- InP, P antisite on the In site, charge +2, atom: P with 4 P at 2.25 Å, part of the defect: PBEsol ΔSCF on r2SCAN geometries (remark: such values missed their lab check, which had only other elements; one k-point can split like atoms by about 0.3 eV; less sure, as charge may have moved towards the hole) core-level P 2p binding-energy shift (relative to the perfect crystal) 3.38 eV
- amorphous InGaZnO4 of low density (4.75 g/cm³), Ga atom (bonded to 4 O; 3.70 Å from the defect) at an O vacancy (charge +2; the missing O was bonded to 1 In and 2 Zn; nearest metals In at 2.3 Å, Zn at 2.5 Å, Zn at 2.8 Å, Ga at 3.2 Å and Ga at 3.4 Å): r2SCAN (remark: such values missed their lab check; a learned potential made the glass; the sign means little, as η is near 1) quadrupole coupling C_Q of ⁷¹Ga 13.6 MHz, field-gradient asymmetry η 0.91
- protonolysis reaction MoOF₄(g) + N₂H₄(g) → MoO(NH₂NH)F₃(g) + HF(g): ωB97X-D3(BJ) Mo-N distance (new bond in the first product) 1.97 Å, Mo-N Mayer bond order (new bond in the first product) 1.54, Hirshfeld charge on the Mo in the first product 0.97 e, H-F distance (new bond in the second product) 0.93 Å, H-F Mayer bond order (new bond in the second product) 0.97
- interstitial Ga in organosilicate glass (SiCOH) where methyl groups number one-third of the Si atoms, EF halfway between the valence and conduction band edges: r2SCAN+rVV10 on r2SCAN geometries (remark: not checked against measurements; the glass is a bond-switching model) most stable charge state 1 e
- second intermediate in the aqueous cleavage of the Si-F bond of Si(OSiH3)3-F (a cluster model of fluorinated SiO2) by water (helped by NH3), 3 further explicit waters, etchant at 1 mol/L, associative path; at this point: adduct: ωB97M-V/SMD//B3LYP-D4 Si-F Wiberg bond order (bond to the leaving group) 0.43, intrinsic atomic orbital charge on the central Si 1.89 e, intrinsic atomic orbital charge on the leaving F -0.62 e
- O₂_i molecule in a-In-Ga-Zn-O at an In:Ga:Zn atomic ratio of 10:1:1, averaged over sites bordering voids: DD-PBE0 (remark: a learned potential made the glass; not checked against measurements, and a related check on crystals missed) transition level below conduction band (0/-2) 0.66 eV, transition level below conduction band (0/-1) 0.75 eV, transition level below conduction band (-1/-2) 0.66 eV
- two-atom system of uncharged Al and Cr in free space, collision treated classically, repulsive wall only, lowest state found, as a function of relative translational energy: scalar-relativistic CCSD(T) (remark: not checked against measurements; less sure, as one determinant describes the pair poorly) momentum-transfer cross section (at 100 eV) 3.04 Å², momentum-transfer cross section (at 300 eV) 1.74 Å², momentum-transfer cross section (at 1000 eV) 0.782 Å², momentum-transfer cross section (at 3000 eV) 0.353 Å²
- gas-phase reaction CuF2 → CuF + F: ωB97M(2)//PBE0-D3(BJ) bond dissociation enthalpy at 298 K 333.0 kJ/mol
- the gas-phase dissociative ionization e⁻ + ZnCl2(NMe3) → ZnCl2 + NMe3⁺ + 2 e⁻: PBE0-D3(BJ)//ωB97X-D3(BJ) (remark: not checked against measurements) thermochemical threshold energy at 0 K 8.61 eV
- amorphous Al₂O₃ surface with OH at an areal density of 7.2 nm⁻², surface Al atom (bonded to 5 O, and to N of the adsorbate; 1.8 Å below the adsorbate-free surface's top heavy atom) beside intact adsorbed HNEt2, 0.90 nm⁻² coverage: r2SCAN ΔSCF on r2SCAN+rVV10 geometries (remark: one small patch, and a learned potential made the glass; the surface is metastable, as it has a lower form) core-level Al 2p3/2 binding-energy shift (relative to the substrate's own line) 0.59 eV, initial-state part of the Al 2p3/2 shift (relative to the substrate's own line) 0.55 eV, final-state (screening) part of the Al 2p3/2 shift (relative to the substrate's own line) 0.04 eV
- the gas-phase dissociative ionization e⁻ + SbOF → SbF + O⁺ + 2 e⁻: ωB97M-V//ωB97X-D3(BJ) (remark: not checked against measurements) thermochemical threshold energy at 0 K 18.38 eV
- 4H-SiC (No. 186), W incorporated on the Si sublattice, k configuration on the Si sublattice, M(q = +2) = 0 μ_B, M(q = +1) = 1 μ_B: r2SCAN (remark: this method missed its lab check) transition level above valence band (+2/+1) 0.76 eV, transition level below conduction band (+2/+1) 1.85 eV
- a-SiO₂ slab with 4.1 surface OH per nm², reaction Si(nBu)(OH)3 → C4H11O3Si* + H* (by O-H scission, opening one of the surface's Si-O bonds; Si(nBu)(OH)3 = butyltrihydroxysilane), A = 1.45 nm² per cell: HSE06-D3(BJ)//r2SCAN+rVV10 (remark: not checked against measurements; one patch of a glass that a learned potential made; the slab has a lower form) reaction energy (from the separated reactants to the adsorbed products, with the surface annealed) -1.81 eV
- a 4-atom Ru cluster on Ti(0001), lowest form found, unreacted with the surface: r2SCAN+rVV10 (remark: this method missed its lab check; the slab's magnetism may be an artefact) binding energy per atom against isolated adatoms (positive if bound) 0.18 eV, energy to detach one atom as an isolated adatom 0.28 eV, energy per atom relative to the bulk metal 0.04 eV, binding energy per atom against free atoms (positive if bound) 6.63 eV, energy to split into adsorbed clusters of 2 and 2 atoms 0.28 eV
- Ca₂MgPt₂ (No. 71): r2SCAN + Boltzmann transport (remark: this method missed its lab check) electron mean free path at 295 K, as ρλ over the phonon-limited resistivity (along a) 16.1 nm, electron mean free path at 295 K, as ρλ over the phonon-limited resistivity (along b) 15.2 nm, electron mean free path at 295 K, as ρλ over the phonon-limited resistivity (along c) 16.0 nm, current-weighted electron mean free path at 295 K (along a) 17.3 nm, current-weighted electron mean free path at 295 K (along b) 16.7 nm, current-weighted electron mean free path at 295 K (along c) 17.9 nm
- polar orthorhombic (Pca21) HfO₂ with Sr on 6.25% of the cation sites and compensating vacancies on 3.12% of the O sites, cell and ions relaxed to zero stress, single Hf₃₀Sr₂O₆₂ SQS cell: r2SCAN+rVV10 mean Bader charge of Sr 1.59 e, mean Bader charge of Hf 2.72 e, mean Bader charge of O -1.37 e
- Si(100)-(2×1), with one H on each dimer atom, etch step (*O)(*Si)(*SiH)SiF + HF(g) → (*O)(*Si)SiF2 + *SiH2 (HF breaking the Si-Si dimer bond; O inserted in one of its back bonds), 1.18 nm² cell: transition-state theory on ωB97M-V//r2SCAN+rVV10 with a CCSD(T) cluster correction (remark: r2SCAN+rVV10 missed its lab check on barriers) log10 of the rate of crossing the barrier in s⁻¹ (from the gas at 1 Torr, per free site, 25 °C) -20.8, log10 of the rate of crossing the barrier in s⁻¹ (from the gas at 1 Torr, per free site, 250 °C) -10.5, log10 of the rate of crossing the barrier in s⁻¹ (from the gas at 1 Torr, per free site, 600 °C) -4.9, log10 of the rate constant of crossing the barrier in s⁻¹ (from the adsorbed state, 25 °C) -16.5, log10 of the rate constant of crossing the barrier in s⁻¹ (from the adsorbed state, 250 °C) -4.2, log10 of the rate constant of crossing the barrier in s⁻¹ (from the adsorbed state, 600 °C) 2.4
- bare AlN(000-1)-2×2 surface with Al adatoms, reaction NH3(g) → NH2* + H* (dissociative adsorption; NH2 goes to the Al adatom and H to the N rest atom) at an adatom and the nearest rest atom (bare Al and bare N), A = 1.00 nm² per surface cell: RPBE//r2SCAN+rVV10 (remark: r2SCAN+rVV10 missed its lab check on barriers) activation barrier (from the adsorbed state) 0.43 eV, transition-state energy (relative to the separated reactants) -0.99 eV, reverse barrier 1.74 eV
- two-atom system of uncharged Ti and Hg in free space, lowest-energy state found, with respect to the isolated atoms: scalar-relativistic r2SCAN (remark: not checked against measurements; r2SCAN's free Ti atom has a configuration that isn't the lowest in CCSD(T)) interaction energy (1 Å apart) 170.3 eV, interaction energy (1.1 Å apart) 110.5 eV, interaction energy (1.2 Å apart) 72.89 eV, interaction energy (1.3 Å apart) 48.89 eV, interaction energy (1.4 Å apart) 33.34 eV, interaction energy (1.5 Å apart) 22.69 eV
- stack of α-In2Se3-type Ga2Se3 (fourfold side up), α-In2Se3-type Ga2Se3 (fourfold side down) and α-In2Se3-type Ga2Se3 (fourfold side down) (bottom to top) in AcBbA BcCaB CaAbC stacking, stacking written from the bottom layer up, anion sites capitalized: optB86b-vdW (remark: not checked against measurements) lattice constant (fixed at the lone layer's) 3.800 Å
- interstitial H near the interface of nitrided SiO2 on the polar faces of 4H-SiC, 2.1 Å into the 4H-SiC from interface 2, the C face, (000-1), of 4H-SiC against nitrided SiO2, bonded to 1 C at charge +1, bonded to 1 C at charge -1, Fermi level at the VBM of 4H-SiC, against H2 molecules: HISS (remark: one site in one model; not checked against measurements) formation energy (charge +1) -0.63 eV, formation energy (charge 0) 0.73 eV, formation energy (charge -1) 2.69 eV
- atomic O adsorbed on fluorinated rutile GeO2(110), with 5.6 terminal F and 5.6 bridging F per nm², adsorbate density 0.93 nm^-2: r2SCAN+rVV10 deformation energy of the surface 2.41 eV, interaction energy of the deformed adsorbate and surface -2.90 eV, nonlocal dispersion term of the adsorption energy -0.13 eV, zero-point energy change on adsorption 0.10 eV, highest harmonic wavenumber of the adsorbate 1011 cm-1
- a shorted capacitor of polar (Pca21) Hf0.5Zr0.5O2 (001) between VO2-ended SrVO3(001) electrodes, 8 cation planes thick, ordered alloy, cubic perovskite SrVO3 strained to fit the film, abrupt single-domain model, polarization counted from cubic fluorite: LDA on r2SCAN+rVV10 geometries (remark: the same calculation in HSE06 missed its lab check; the electrode is strained by up to 6.8%; an electrode reconstructed; sensitive to spin) electron barrier (interface that the polarization points away from) 2.31 eV, electron barrier (interface that the polarization points toward) 2.38 eV, hole barrier (interface that the polarization points away from) 1.68 eV, hole barrier (interface that the polarization points toward) 1.61 eV
- two-atom system of uncharged Zn and Nb in free space, lowest-energy state found, with respect to the isolated atoms: scalar-relativistic LDA (remark: not checked against measurements) interaction energy (0.3 Å apart) 7877.2 eV, interaction energy (0.35 Å apart) 5298.3 eV, interaction energy (0.4 Å apart) 3676.0 eV, interaction energy (0.45 Å apart) 2617.1 eV, interaction energy (0.5 Å apart) 1922.6 eV, interaction energy (0.6 Å apart) 1045.9 eV